First-principles data

Task: estimate the PBE0-D3(BJ)//ωB97X-D3(BJ) result for dissociative ionization of gaseous SF5 into SF4 + F⁺ + 2 e⁻ by electron impact (remark: not checked against measurements).
Answer: thermochemical threshold energy at 0 K 19.20 eV

Q: What does r²SCAN+rVV10 with HSE06 band edges give for substitutional Cr on the In site in cubic InP [F-43m] (remark: unreliable, as a larger cell changes the relaxation energy greatly; this method missed its lab check on levels)?
A: The mean phonon energy (electron capture at charge +1) is 29 meV.

Task: estimate the ωB97M-V//ωB97X-D3(BJ) result for the gas-phase dissociation Ru(CO)3(CNMe)⁺ → Ru(CO)2(CNMe)⁺ + CO (CNMe: methyl isocyanide) (remark: not checked against measurements; far from the other functionals).
Answer: dissociation energy at 0 K 1.54 eV

Task: estimate the DFT-PBEsol result for Cl at the Σ11 (113)[1-10] symmetric tilt grain boundary of fcc Cu (solute coverage of one atom per 0.85 nm²) (remark: the same calculation in r2SCAN missed its lab check).
Answer: segregation energy from a substitutional site in bulk Cu (negative if bound) (most stable site) -0.46 eV

Q: What does r²SCAN on r²SCAN+rVV10 geometries give for a free-standing HfO2 slab (parent phase: tetragonal P42/nmc, orientation: (101), cation layers: 6) (indexed using lattice constants 3.6 × 3.6 × 5.2 Å, uncoated, 1 V_O and 1 Hf-site Be per lateral cell of 45 Å², dopants confined to the second cation plane from the top) (remark: not checked against measurements; the doped film is only metastable)?
A: The solution energy (taking up wurtzite BeO and giving off monoclinic HfO2) is 1.390 eV per Be and the change on doping in the vacuum-level step (face near the dopants minus far face) is -0.85 eV.

Task: estimate the r²SCAN+rVV10 result for methoxo(methyl)bis(methylcyclopentadienyl)hafnium adsorbed on a full inhibitor layer of trimethoxy(propyl)silane (bound by Si(nPr)(OMe)3 → SiC6H15O3* + ½ H2; 1.9 per nm²) on bare Ru(0001) (1.57 nm² cell).
Answer: shortest distance from the molecule's H to an inhibitor's H 2.16 Å, height of the precursor's Hf above the undisturbed layer's top heavy atom 2.2 Å and net Bader charge of the adsorbed molecule 0.00 e

Task: estimate the LAK on r²SCAN geometries result for a Zn atom (neighbours O at 1.95, 1.98, 2.01 and 2.26 Å; nearest metal Zn at 2.83 Å; 2.08 Å from the defect) at an O vacancy (charge +1; the missing O was bonded to 2 In and 2 Zn; nearest metals In at 2.0 Å, Zn at 2.1 Å, In at 2.5 Å, Zn at 2.6 Å and Zn at 3.4 Å) in amorphous In-Zn oxide (In:Zn = 1:5) (remark: a learned potential made the glass; it may ionize in a larger cell; this form is never the stable one in HSE06).
Answer: net s spin on the atom (in its PAW sphere) 0.002 electrons, net p spin on the atom (in its PAW sphere) 0.002 electrons and net d spin on the atom (in its PAW sphere) 0.005 electrons

Q: What does RPBE//rev-vdW-DF2 give for the reaction H2O* + I* → HI* + OH* on Al-terminated Al3Ta(110) (remark: a lower minimum lies just before the saddle)?
A: The activation barrier from the separately adsorbed reactants is 0.68 eV.

Q: What does r²SCAN+rVV10 give for a shorted parallel-plate capacitor made of (0001)-oriented WZ AlN and (101)-oriented, oxygen-terminated IrO2 electrodes (8 cation planes thick, rutile IrO2 strained to fit the film, single domain, polarized from bottom to top, with one N moved from the film's outermost layer into the electrode at the bottom interface, one per 50 Å², neutral cell, planes counted from the interface that the polarization points away from) (remark: not checked against measurements; an electrode reconstructed; the vacancy moved or changed its form; the defect is spread over several sites)?
A: The density of states at the Fermi level in cation plane 7 is 0.0026 per eV per cation and the density of states at the Fermi level in cation plane 8 is 0.0083 per eV per cation.

Task: estimate the ωB97M-V/SMD//B3LYP-D4 result for the second transition state in the aqueous cleavage of the Si-F bond of Si(OSiH3)3-F (a cluster model of fluorinated SiO2) by water (3 further explicit waters, in pure water, associative path; at this point: 3 H transfers).
Answer: Si-F Wiberg bond order (bond to the leaving group) 0.46, intrinsic atomic orbital charge on the central Si 1.89 e and intrinsic atomic orbital charge on the leaving F -0.63 e

Q: What does DFT-r2SCAN give for substitutional F at the O site in a-InGaZnO with In:Ga:Zn = 1:3:2 (charge -1, as a fluoride ion, with two electrons trapped near it, with F bonded to Ga at 1.97 Å, In at 2.15 Å) (remark: a learned potential made the glass; in a larger cell the conduction band may take its electrons)?
A: The highest harmonic wavenumber of the defect's atoms, with the host held is 358 cm-1 and the Bader charge of that F is -0.80 e.

Task: estimate the HSE06 + Boltzmann transport with a constant relaxation time result for BaTaSe3 [P63/mmc] (r2SCAN structure) (remark: the same calculation in r2SCAN missed its lab check on Hall coefficients for a constant mean free path; without dispersion, so weakly bound layers or chains may lie too far apart; so anisotropic that a polycrystal's value can lie far from the mean).
Answer: ordinary weak-field Hall coefficient at 295 K (negative if electron-like) (field along a) -5.39 ×10⁻¹⁰ m³/C, ordinary weak-field Hall coefficient at 295 K (negative if electron-like) (field along c) -76.2 ×10⁻¹⁰ m³/C and ordinary weak-field Hall coefficient at 295 K (negative if electron-like) (averaged over directions) -29.0 ×10⁻¹⁰ m³/C

Task: estimate the rev-vdW-DF2 result for BC adsorbed on Si-terminated tetragonal WSi2(112).
Answer: net Bader charge on the adsorbate -2.20 e, work function change on adsorption (one adsorbate per 1.24 nm²) 0.01 eV and highest harmonic wavenumber of the adsorbate 1207 cm-1

Q: What does optB88-vdW//rev-vdW-DF2 give for the elementary step CH3CCH2* + * → CH3CCH* + H* on Mo(110) (remark: the same calculation in rev-vdW-DF2 missed its lab check; no saddle, as the path falls straight to the products; the top lies below the separated reactants or products)?
A: The energy of the proposed path's top above the adsorbed reactant is -0.02 eV.

Task: estimate the PBEsol ΔSCF on HSE06 geometries result for an O atom (bonded to 2 Si at 1.56 to 1.75 Å with an angle of 136°; 2.3 Å from the defect's centre; 3.1 Å into the amorphous SiO2 from the interface) at interstitial H (charge -1; 4.5 Å into the amorphous SiO2 from the interface) in a stack of SiO2 on (001) silicon (model 3) (remark: atoms' shifts narrowly missed their lab check; one small model of the interface).
Answer: core-level O 1s binding-energy shift (relative to the same atom without the defect) -2.54 eV, initial-state part of the O 1s shift (relative to the same atom without the defect) -2.23 eV and final-state (screening) part of the O 1s shift (relative to the same atom without the defect) -0.31 eV

Task: estimate the RPBE + harmonic transition-state theory on rescaled rev-vdW-DF2 geometries and vibrations result for outward diffusion of O at the Al/Rh-terminated RhAl(110) surface (the most weakly bound atom of an adsorbed layer of 5.3 O atoms/nm² (4 per cell), with the others left on the surface, from its most stable site 2.15 to 4.3 Å deep to that up to 2.15 Å deep) (remark: not checked against measurements).
Answer: log10 of the rate constant in s⁻¹ (200 °C) 10.8, log10 of the rate constant in s⁻¹ (300 °C) 11.2 and log10 of the rate constant in s⁻¹ (400 °C) 11.4